Calculated properties

[r2SCAN] monoclinic ClGdH2O2 [P21/m, monoclinic] (remark: without LO-TO splitting): highest zone-center phonon = 3744 cm-1
[r2SCAN] rhombohedral Bi6O12Se [R-3, rhombohedral]: rms displacement along one axis at 298 K (Bi) = 0.092 Å, rms displacement along one axis at 298 K (Se) = 0.091 Å, rms displacement along one axis at 298 K (O) = 0.118 Å